trigonal ordered Ga0.5Al0.5Bi (space group #156), [0001] axis strained uniaxially by -1.5%; r2SCAN+D3(BJ); calculated band gap 0.00 eV
hexagonal MnTe (space group #194), +0.5% (11-20) biaxial strain; PBEsol (remark: doubtful); density of states within about 0.2 eV of the Fermi level 0.350 states/eV per atom